Within r2SCAN on r2SCAN+rVV10 geometries, a C atom (bonded to H and 2 C; one of 4 alike) of intact adsorbed HfCp(NMe2)3 on hydroxylated w-ZnO(0001) with a bridging OH coverage of 5.6 nm⁻² (coverage = 0.92/nm2) (remark: the slab has an unscreened polarization field; partly dissociated, with a bond stretched by over 18%; a bond of the surface opens) is found to have an initial-state Bader charge of C (no core hole) of -0.11 e, a final-state Bader charge of C, including the core-hole charge of -1.23 e, a number of electrons gained by the adsorbate on core-hole formation from Bader analysis, which overestimates the charge transfer of 0.15 and a range of initial-state C 1s core-level shifts among like atoms (max − min) of 0.22 eV.

Within ωB97M-V//ωB97X-D3(BJ), the gas-phase oxidative addition MoHCp(CO)2 + CH3OH → MoH2(CH3O)Cp(CO)2 (remark: this method missed its lab check on activation energies) is found to have an enthalpy of the singlet transition state relative to the separated reactants at 298 K of 16.1 kJ mol⁻¹.

The titanium-nitrogen pair (TiMg–NO) in magnesium monoxide (charge 0, spin 1/2, about C4v symmetry, nucleus: Ti with 1 N at 1.89 Å and 5 O at 2.13 to 2.20 Å, part of the defect and with the most spin) was studied in DFT-HSE06 (remark: not checked against measurements), where its ⁴⁷Ti quadrupolar coupling constant equals 5.93 MHz and its nuclear quadrupole coupling asymmetry η equals 0.00.

Mn on Cd's site in zinc-blende CdS in F-43m (with the pure elements as reservoirs) was studied in r2SCAN with HSE06 band edges (remark: not checked against measurements), where its defect formation energy with EF halfway between the VBM and CBM equals -0.67 eV and its stable charge state q at midgap EF equals 0.00 e.

Within r2SCAN molecular dynamics, one impact of a neutral 50 eV Ar atom on fluorinated monoclinic HfO2(-111), with 18.3 F per nm², after adding 6.1 HF per nm² (incident along the normal, on a line that passes 1.12 Å from H 2.2 Å below the top and 0.58 Å from O 2.9 Å below the top, slab at 0 K) (remark: one trajectory, not a mean) is found to have an Ar projectile depth at deepest penetration (from the topmost host atom, positive downward) of 3.55 Å, a shortest distance reached between the projectile and any fluorine atom of 1.82 Å, a shortest distance reached between the projectile and any hydrogen atom of 1.53 Å, a shortest distance reached between the projectile and any hafnium atom of 1.75 Å and a shortest distance reached between the projectile and any oxygen atom of 1.49 Å.

Within DFT-HSE06, chromium in an interstitial position (Cr_i) in germanium (at the measured lattice, charge +1, spin 5/2, about Td symmetry, nucleus: Ge with 4 Ge at 2.45 Å, 4.71 Å from the atom with the most spin, mean of 12 alike) is found to have a site spin magnetisation (Voronoi-cell integration) of 0.006 electrons, a s-projected spin magnetization within the atom's PAW sphere of 0.002 electrons and a l = 1 component of the spin population in the atom's PAW sphere of 0.001 electrons.

Cd–S bond cleavage in Cd(OH)(H2O)2-SH (a cluster model of CdS) by HF in aqueous solution (1 M etchant, 3 more waters treated explicitly, bond from the metal to the incoming group forms first) was studied in ωB97M-V/C-PCM//B3LYP-D4 (remark: this method missed its lab check; includes the metal's uptake of water; the metal may hold too few waters), where its Gibbs free energy of the reactant complex relative to the separated reactants at 25 °C equals -54.0 kJ mol⁻¹, its ΔG_TS1 relative to the sum of the isolated reactants (Cd–F bond making, T = 25 °C) equals -37.7 kJ mol⁻¹, its free energy at 25 °C of the intermediate with the bond unbroken and a new non-aqua ligand on the metal centre, relative to the isolated reactants equals -45.7 kJ mol⁻¹, its Gibbs free energy of TS2 (Cd–S bond cleavage) relative to the separated reactants at 25 °C equals 16.1 kJ mol⁻¹ and its ΔGPC relative to isolated reactants (T = 25 °C) equals 2.5 kJ mol⁻¹.

nitrogen adatom on the Mo(110) surface precovered with 1.7 ethylbenzene per nm² (1.75 nm² cell, PhEt: ethylbenzene) was studied in RPBE//rev-vdW-DF2 (remark: the same calculation in rev-vdW-DF2 missed its lab check on clean surfaces; the search may have missed a lower arrangement of the layer; the clean surface's cell may differ in width), where its adsorption energy penalty vs. the clean surface (positive = weaker binding) equals -0.04 eV.